Simulation summary

PBE predicts that GeSi<sub>2</sub>O<sub>6</sub> in C222 (at 4 GPa) has a lattice constant a of 5.117 Å, a lattice constant b of 8.943 Å, a lattice constant c of 5.664 Å, a density of 2.880 g/cm³, a mean distance to the nearest neighbour of 1.626 Å and a change in volume of -3.306 %.
optB88-vdW predicts that Ni2AsSb in P-6m2 (remark: doubtful: the cell isn't fully relaxed) has a density of states within about 0.2 eV of the Fermi level of 0.602 states/eV per atom and a mean Fermi velocity of 5.445 10⁵ m/s.
HSE06@PBE gives an atomically thin sheet of GeS (-0.5% biaxial strain in its plane) a theoretical band gap of 2.2 eV.
MACE-MPA-0 (machine-learned potential) predicts that HfCr3N4 in Pm-3m (remark: not the ground state) has a shear modulus (Hill average) of 86.11 GPa, a Young's modulus (Hill average) of 228.8 GPa, an elastic constant C11 of 410.3 GPa, an elastic constant C12 of 128.9 GPa, an elastic constant C44 of 61.30 GPa and a Poisson's ratio (Hill average) of 0.329.